r2SCAN run on KVNiAs2 (space group I-4m2) finished: formation energy = -0.58 eV per atom
r2SCAN run on Ag3PdF8 (space group C222) finished: plasma frequency = 0.66 eV, rms Fermi velocity = 0.73 ×10⁵ m/s, resistivity times mean free path = 114 ×10⁻¹⁶ Ω m², lowest plasma frequency = 0.29 eV, highest plasma frequency = 0.82 eV, resistivity times mean free path along best axis = 89.0 ×10⁻¹⁶ Ω m²
r²SCAN+rVV10 run on C15H17AgN2O2S (space group P-1) finished: shear modulus = 6.8 GPa, Young's modulus = 17.3 GPa, Poisson ratio = 0.27, density = 1.81 g/cm³, hydrostatic bulk modulus = 11.8 GPa, universal anisotropy index = 2.0
r2SCAN run on ZrCoNi (space group Imma) finished: field gradient Vzz (Zr) = -0.94 ×10²¹ V/m², field gradient's asymmetry (Zr) = 0.49, quadrupole coupling size (Zr) = 4.01 MHz, highest NQR line (Zr) = 1.15 MHz, field gradient Vzz (Co) = -2.56 ×10²¹ V/m², field gradient's asymmetry (Co) = 0.42
r2SCAN run on CeMgCu2 (space group P6_3/mmc) finished: plasma frequency = 3.31 eV, resistivity times mean free path = 14.1 ×10⁻¹⁶ Ω m², lowest plasma frequency = 2.57 eV, highest plasma frequency = 3.63 eV, resistivity times mean free path along best axis = 12.0 ×10⁻¹⁶ Ω m², resistivity times mean free path along worst axis = 21.8 ×10⁻¹⁶ Ω m²
r2SCAN run on Ag7Hf6F31 (space group R-3) finished: mean Bader charge (Ag) = 0.83 e, mean Bader charge (Hf) = 2.95 e, mean Bader charge (F) = -0.76 e
r²SCAN+rVV10 run on C6H6CoN8O4 (space group C2/c) finished: electron mass (at 6° from c) = 7.8 m_e
r²SCAN+rVV10 run on AgCl3 (space group R-3m) finished: distance to the next valence band = 0.00 eV
r2SCAN run on CaCo6As4 (space group P-6m2) finished: log moment slope with log volume = 4.24, hydrostatic bulk modulus = 135 GPa
r2SCAN run on ScZrAl2 (space group Pmmm) finished: field gradient Vzz (Sc) = -1.55 ×10²¹ V/m², field gradient's asymmetry (Sc) = 0.37, quadrupole coupling size (Sc) = 8.24 MHz, highest NQR line (Sc) = 1.74 MHz, field gradient Vzz (Zr) = -3.91 ×10²¹ V/m², field gradient's asymmetry (Zr) = 0.35
r²SCAN+rVV10 run on K5Pb2S5 (space group C2/m) finished: interband ε2 (3 eV) = 2.2, interband ε2 (5 eV) = 5.2
r²SCAN+rVV10 run on Hg3GaAsSCl4 (space group P6_3mc) finished: band centre from the valence band top (filled shells, As 4s) = -9.45 eV, electrons per atom (filled shells, As 4p) = 3.7, band centre from the valence band top (filled shells, As 4p) = -1.45 eV, electrons per atom (filled shells, S 3p) = 4.8, band centre from the valence band top (filled shells, S 3p) = -2.39 eV, electrons per atom (filled shells, Cl 3p) = 5.5
r2SCAN run on FePd15Sn4 (space group P4/mmm) finished: site moments (Fe) = 3.64 μB
r²SCAN+rVV10 run on K2CaZn2Se4 (space group C2/m) finished: formation energy = -1.38 eV per atom
r2SCAN run on Co5Si (space group Cmmm) finished: volume = 10.9 Å³ per atom
r2SCAN run on AgScF4 (space group Cmmm) finished: distance to the next valence band = 0.24 eV
r2SCAN run on YCo3C (space group Pm-3m) finished: colour CIELAB (L*) = 76, colour CIELAB (a*) = 1, colour CIELAB (b*) = 8, colour CIELAB (C*) = 8
r2SCAN run on HfZrAuN (space group Cmcm) finished: states at the Fermi level = 0.28 per eV per atom
r²SCAN+rVV10 shifted to the HSE06 gap run on AgC3O2N4H3 (space group P-1) finished: onset of direct absorption at 1 per μm = 4.86 eV, calculated onset above band gap = 0.16 eV, onset of direct absorption at 10 per μm = 5.34 eV, direct absorption at 589 nm = 0.00 per μm, efficiency of an ideal solar cell 0.5 μm thick by direct absorption = 0.0 %
r2SCAN run on YIrIn2 (space group Cmcm) finished: bulk modulus = 104 GPa
r2SCAN run on Au2CuAl (space group C2/m) finished: reflectance (450 nm) = 55 %, reflectance (550 nm) = 57 %, reflectance (633 nm) = 67 %, reflectance (650 nm) = 68 %
r2SCAN run on Zr2FeCoIr2Al2 (space group P-4m2) finished: bulk modulus = 197 GPa
r2SCAN run on URhGeO (space group P4/nmm) finished: sizes of spin moments (with spin-orbit coupling, U) = 1.88 μB, net spin moment (with spin-orbit coupling) = 2.40 μB per formula unit
r2SCAN run on Ti2NbAs2 (space group P4/mbm) finished: volume = 16.3 Å³ per atom